Computed values

With HSE06 on r2SCAN geometries, we obtain for an O atom (bonded to 3 In and 1 Zn; 2.83 Å from the defect) at an O vacancy (charge 0; the missing O was bonded to 2 In and 2 Zn; nearest metals Zn at 1.8 Å, In at 1.9 Å, Zn at 2.2 Å, In at 2.5 Å and In at 2.9 Å) in In-Ga-Zn oxide (amorphous, 2:1:2 metal atomic ratio) (remark: such values missed their lab check; a learned potential made the glass; it may ionize in a larger cell) a quadrupole coupling C_Q of ¹⁷O of -1.86 MHz. With r2SCAN with semicore states, we obtain for an In atom (bonded to 6 O at 2.10 to 2.65 Å) in In-Ga-Zn oxide (amorphous, 2:1:1 metal atomic ratio) (no defects, quench #6) (remark: such values missed their lab check, which had only other elements; a learned potential made the glass) a quadrupole coupling C_Q of ¹¹⁵In of 282 MHz. Calculations on CuI + SiH₂ → Cu(SiH₂I) (insertion, gas phase) with PW6B95-D3(BJ)//ωB97X-D3(BJ) (remark: the same calculation in ωB97M-V missed its lab check on transition metals' reaction enthalpies) yield a reaction enthalpy at 298 K of -214.6 kJ/mol. With DFT (r2SCAN), we obtain for an In atom (bonded to 4 O and 1 H; to 5 O without the defect; 2.05 Å from the defect) at an O vacancy holding two H (charge +2; as one H on metal and a hydroxyl; the missing O was bonded to 3 In and 1 Zn; nearest metals Zn at 1.9 Å, In at 2.0 Å, In at 2.3 Å, In at 2.9 Å and Zn at 3.7 Å) in In-Ga-Zn oxide (amorphous, 1:1:2 metal atomic ratio) (remark: such values missed their lab check, which had only other elements; a learned potential made the glass) a quadrupole coupling C_Q of ¹¹⁵In of 226 MHz and a field-gradient asymmetry η of 0.49. Calculations on a C atom (in C2F3O2; bonded to 2 O and C) of reacted CF3COOH (split into C2F3O2 (on Al) and H (on O)) on a-Al₂O₃ with OH coverage of 7.2 nm⁻² (surface coverage 0.90 nm⁻²) with PBEsol ΔSCF on r2SCAN+rVV10 geometries (remark: not checked against measurements; one small patch, and a learned potential made the glass; the surface is metastable, as it has a lower form; other products may be lower; less sure, as electrons probably drifted into a level that the hole pulls down) yield a core-level C 1s binding-energy shift (relative to C bonded to 2 O and C in gaseous CF3COOH) of -1.90 eV. Calculations on a T-phase (P42/nmc) HfO₂ (112) film with 8 layers of metal ions and vacuum on both sides (indexed with a = 3.6 Å, b = 3.6 Å, c = 5.2 Å, coverage of 3 NH₃ per 36 Å² on each surface) with r2SCAN+rVV10 (remark: not checked against measurements; the film left that phase as it relaxed, and what it became depends on the search) yield a change from the bulk in the spacing between cation layers 1 and 2 (counted from the surface, mean of both faces) of -17.7 %, a change from the bulk in the spacing between cation layers 2 and 3 (counted from the surface, mean of both faces) of 16.2 %, a change from the bulk in the spacing between cation layers 3 and 4 (counted from the surface, mean of both faces) of -14.0 % and a change from the bulk in the spacing between cation layers 4 and 5 (counted from the surface, mean of both faces) of 14.6 %. With r2SCAN+rVV10//rev-vdW-DF2, we obtain for the reaction Ni(acac)2* → Ni(CH3C(O)CC(CH3)O)(acac)* + H* on Al/Ni-terminated NiAl(110) (acac: acetylacetonate) (remark: this method puts whole depositions too far uphill) a reaction energy (each species adsorbed separately) of -0.52 eV. With DFT (PBEsol), we obtain for the band of the Si-H stretch of SiH bonded to two Cl and Si (one mode per cell) at the reacting site after the step SiH2Cl2(g) → SiHCl2* + H* (at the two atoms of one dimer (bare Si and bare Si)) on clean Si0.5Ge0.5(001)-2×1 (2.5 nm² surface cell) (remark: not checked against measurements; the product may have lower forms) an infrared intensity (per cell, field normal to the surface) of 1.3 km/mol. With PBE0-D3(BJ)//ωB97X-D3(BJ), we obtain for the gas-phase dissociative ionization e⁻ + Ir(allyl)(CO)3 → Ir(allyl)(CO)2⁺ + CO + 2 e⁻ (remark: not checked against measurements) a thermochemical threshold energy at 0 K of 9.00 eV. With RPBE//r2SCAN+rVV10, we obtain for the etch step (*N)SiF3 + H2O(g) → *NH + SiF3(OH)(g) (H2O breaking the last Si-N back bond; once the site has reacted with 2 HF) on amorphous Si₃N₄ surface with 4.3 F/nm² and 4.3 NH/nm² (surface Si with pre-reaction bonds to F of 1.57, 1.57 and 1.58 Å and to N of 1.68 Å, of which the 1.68 Å one breaks, lateral cell area 1.16 nm²) (remark: not checked against measurements; its edge-sharing tetrahedra may be unusually reactive; one patch of a glass that a learned potential made; one site of one small amorphous model; the reference surface relaxed to a lower form; the surface is metastable, as it has a lower form) a reaction energy (from the separated reactants to the separated products) of -0.31 eV, a reaction energy (from the separated reactants to the adsorbed products, before desorption) of -0.29 eV and a desorption energy of the gaseous product of -0.01 eV. Calculations on the reaction [Au(H₂O)₄]³⁺ + C₃H₄N₂ ⇌ [Au(C₃H₄N₂)(H₂O)₃]³⁺ + H₂O in aqueous solution (ligand, in any protonation state: pyrazole) with ωB97M-V/SMD//B3LYP-D4 with 12 explicit outer waters plus a DLPNO-CCSD(T) correction found without them (remark: the same calculation in ωB97M-V/SMD missed its lab check; the method's mean absolute error on like measurements is 2.3 log units) yield a log10 of the binding constant at 25 °C of 11.4. Calculations on monoclinic (P21/c) ZrO2 with Gd on 12.5% of the cation sites, Ti on 6.25% of the cation sites and compensating vacancies on 3.12% of the O sites (stress-free, one quasi-random Zr26Gd4Ti2O62 cell) with DFT (PBEsol) (remark: not checked against measurements) yield a shortest edge of the pseudocubic cell of 5.175 Å, a middle edge of the pseudocubic cell of 5.238 Å and a longest edge of the pseudocubic cell of 5.292 Å. Calculations on the removal of one surface atom as ZnBr2(g) on initially clean w-ZnO(101̄0) after exchanging 4.5 O per nm² for 2 Br each (1.34 nm² supercell) with rev-vdW-DF2//r2SCAN+rVV10 (remark: not checked against measurements; a rebuilt layer, which a real surface needn't reach; an upper bound) yield a removal energy (at the easiest site found, with any ligands taken from the surface) of 1.91 eV. With transition-state theory on r2SCAN-D4//ωB97M-V, we obtain for the gas-phase reaction IrCp(cod) + NH3 → Ir(NH2)(cod) + CpH (cod: 1,5-cyclooctadiene) (remark: not checked against measurements; the saddle lies below the separated products; a species has a lower, rearranged form; the barrier from the reactants' complex may be much higher) a log10 of the rate per molecule in s⁻¹ under 100 Pa of the co-reactant (200 °C) of -14.2, a log10 of the rate per molecule in s⁻¹ under 100 Pa of the co-reactant (300 °C) of -10.2 and a log10 of the rate per molecule in s⁻¹ under 100 Pa of the co-reactant (400 °C) of -7.4. Calculations on an O atom (in C10H12HfLaO3; bonded to H and Hf; accepting an H bond from O) of the adsorbed product of the step Hf-O-H* + LaCp3 → Hf-O-La(C5H5)2* + CpH (earlier: HfCl4 binds at O-H and loses Cl as HCl, then H2O replaces the grafted group's Cl with OH, releasing HCl (three times)) on α-cristobalite SiO2(101) with 4.9 single silanols per nm² (coverage 0.61 per nm²) with PBEsol ΔSCF on r2SCAN+rVV10 geometries (remark: not checked against measurements; the product may have lower forms) yield a core-level O 1s binding-energy shift (relative to O bonded to 2 H in gaseous H2O) of -2.22 eV. Calculations on one NO molecule in organosilicate glass (SiCOH) with two methyl groups to three Si (modelled as Si27C18O45H54) (at one cell's bottleneck, centred 1.68 Å from the nearest atom of the undisturbed glass, closest contact N to H 2.51 Å) with rev-vdW-DF2 on r2SCAN+rVV10 geometries (remark: not checked against measurements; the glass is a bond-switching model; the search can miss sites where the gas takes an electron or reacts; one of the path's saddles is unconfirmed, so the barrier may be too low; the top is approximate, as no saddle converged) yield a barrier to permeation (highest point of the easiest path through the glass, relative to the free gas) of 0.00 eV and a barrier to diffusion (highest point of the easiest path through the glass, relative to the lowest site) of 0.29 eV. Calculations on the reaction Sn(CH3)3* + F* + CH4(g) → Sn(CH3)4* + HF(g) at a top Sn atom (originally bonded to 6 F) on SnF4(001) (1.65 nm² cell) with r2SCAN+rVV10 (remark: not checked against measurements; a state is an ion pair, not a neutral adsorbed molecule; a state may be metastable) yield a reaction energy of the ligand's uptake of 1.41 eV. Calculations on the gas-phase ion-pair formation e⁻ + SiMe2(NCO) → SiMe(NCO)⁺ + CH3⁻ + e⁻ with ωB97M-V//ωB97X-D3(BJ) (remark: not checked against measurements) yield a thermochemical threshold energy at 0 K of 10.54 eV. Calculations on the aqueous conversion of [In(C3H2O4)(H2O)4]⁺ (octahedral, singlet, ligand bound by 2 carboxyl O) to [In(C3H3O4)(OH)(H2O)4]⁺ (octahedral, singlet, ligand bound by 1 carboxyl O, protonated at carboxyl O) (balanced by liquid water; ligand, in any protonation state: malonate) with LC-ωPBE-D3(BJ)/SMD//B3LYP-D4 with no outer waters (remark: not checked against measurements) yield a standard Gibbs energy change at 25 °C of 21.0 kJ/mol. Calculations on 0.463 at.% Ga-substituted Ge (Fd-3m, impurity density 2.0×10²⁰ cm⁻³) (periodically repeated neutral dopants, lattice constants fixed at the undoped r2SCAN values, no SOC, L-point conduction band edge) with TASK on r2SCAN geometries (remark: the same calculation in HSE06 missed its lab check; the band edge that is followed isn't the host's outermost in this method) yield a calculated change in the band gap (undoped host with as many holes in jellium) of 0.002 eV. With rev-vdW-DF2//r2SCAN+rVV10, we obtain for the reaction SiMe3Cl → C3H8ClSi* + H* (by C-H scission; SiMe3Cl = chlorotrimethylsilane) on clean tungsten (110) surface (surface cell area 1.13 nm²) (remark: not checked against measurements) a reaction energy (from the separated reactants to the adsorbed products) of -1.44 eV. With optB88-vdW//rev-vdW-DF2, we obtain for the reaction SiI* → I* + Si* on Si-terminated Mo₃Si(110) (remark: not checked against measurements) a reaction energy (each species adsorbed separately) of -0.34 eV. With a collision-limit estimate on ωB97M(2)//PBE0-D3(BJ), we obtain for the gas-phase reaction SeMe(NHMe) → SeMe + NHMe (remark: not checked against measurements) a log10 of an upper bound on the high-pressure rate constant in s⁻¹ (200 °C) of -6.7, a log10 of an upper bound on the high-pressure rate constant in s⁻¹ (300 °C) of -2.3 and a log10 of an upper bound on the high-pressure rate constant in s⁻¹ (400 °C) of 0.7. With rev-vdW-DF2, we obtain for CCCCC* → CCC* + C2* on Al/Sc-terminated Al₃Sc(111) (remark: not checked against measurements; the surface itself rearranges) a reaction energy (each species adsorbed separately) of -0.21 eV. With HSE06 on r2SCAN geometries, we obtain for a single Cu impurity atom in a bond-switched amorphous SiO₂ network at ordinary density (q = +2, E_F = E_g/2 above the VBM, average of the lowest-energy sites of all cells) (remark: not checked against measurements; the glass is a bond-switching model) a solution energy (against a free Cu atom) of 0.90 eV. Calculations on an O atom (bonded to 2 In, 1 Ga and 1 Zn; 3.52 Å from the defect) at an O vacancy (charge 0; the missing O was bonded to 2 In, 1 Ga and 1 Zn; nearest metals In at 1.7 Å, Zn at 1.9 Å, In at 2.5 Å, Ga at 2.6 Å and Zn at 3.5 Å) in amorphous In-Ga-Zn oxide (In:Ga:Zn = 4:2:3) with DFT (r2SCAN) (remark: such values missed their lab check; a learned potential made the glass; it may ionize in a larger cell) yield a quadrupole coupling C_Q of ¹⁷O of -1.41 MHz and a field-gradient asymmetry η of 0.66. With transition-state theory on rev-vdW-DF2//r2SCAN+rVV10 (no better than guessing on published processes), we obtain for the initial uptake of tetrakis(dimethylamido)molybdenum after the inhibitor aniline (100 Pa; a full layer wherever it stays) on clean TiN(100) vs. a-SiO₂ with 4.1 OH/nm² (precursor partial pressure 10 Pa) (remark: this method missed its lab check on sticking probabilities; first steps on ideal surfaces, not a film's selectivity; one patch of a glass that a learned potential made; the slab has a lower form; this approach missed its lab check on selectivity; uptake on SiO2 may be too high; uptake on TiN(100) is rough) a log10 of the uptake rate on TiN(100) over that on SiO2 (150 °C) of -56.9, a log10 of the uptake rate on TiN(100) over that on SiO2 (250 °C) of -48.1 and a log10 of the uptake rate on TiN(100) over that on SiO2 (350 °C) of -42.1. With a collision-limit estimate on ωB97M(2)//PBE0-D3(BJ), we obtain for the gas-phase reaction [Mo(OiPr)4]2 → 2 Mo(OiPr)4 (remark: not checked against measurements; a ground state's spin is unsure) a log10 of an upper bound on the high-pressure rate constant in s⁻¹ (200 °C) of 0.7, a log10 of an upper bound on the high-pressure rate constant in s⁻¹ (300 °C) of 4.5 and a log10 of an upper bound on the high-pressure rate constant in s⁻¹ (400 °C) of 7.1. Calculations on an O atom (bonded to C, and to Ti of the surface) of intact adsorbed butanal on clean TiN(100) slab (surface coverage 0.86 nm⁻²) with RPBE ΔSCF on r2SCAN+rVV10 geometries (remark: not checked against measurements) yield a core-level O 1s binding-energy shift (relative to O bonded to C in gaseous butanal, after adding the adsorbate-free surface's work function) of -5.03 eV. Calculations on the aqueous conversion of [Ti(SO4)2(H2O)4] (pentagonal bipyramidal, singlet, ligand bound by 3 sulfuryl O) to [Ti(SO4)2(H2O)4] (octahedral, singlet, ligand bound by 2 sulfuryl O) (ligand, in any protonation state: sulfate) with PBE0-D3(BJ)/SMD//B3LYP-D4 with no outer waters (remark: not checked against measurements) yield a standard Gibbs energy change at 25 °C of -6.1 kJ/mol. With HSE06 on r2SCAN geometries, we obtain for an O atom (bonded to 3 In at 2.02 to 2.23 Å) in In-Ga-Zn oxide (amorphous, 4:1:1 metal atomic ratio) (no defects, quench #1) (remark: such values missed their lab check; a learned potential made the glass) a quadrupole coupling C_Q of ¹⁷O of 5.88 MHz. Calculations on the substitutional Mg-S pair (both on Cu sites) in Cu (Fm3̄m) (separated by 4.40 Å, their lattice sites by 4.37 Å, 2 host atoms adjacent to both, 108-site supercell) with DFT (r2SCAN) (remark: this method missed its lab check on indium's pairs in Cu and Ag) yield a binding energy (positive if they attract) of 0.004 eV.